[transition-state theory with Eckart tunneling on ωB97M-V//ωB97X-D3(BJ)] the gas-phase protolysis AlH(CH3)2 + (CH3)3CNH2 → AlH((CH3)3CNH)(CH3) + CH4 (remark: this method missed its lab check on rates): decadic logarithm of the fraction of reactive collisions in the infinite-pressure limit at 100 °C = -7.9, decadic logarithm of the fraction of reactive collisions in the infinite-pressure limit at 200 °C = -7.6, decadic logarithm of the fraction of reactive collisions in the infinite-pressure limit at 300 °C = -7.3, decadic logarithm of the fraction of reactive collisions in the infinite-pressure limit at 400 °C = -7.1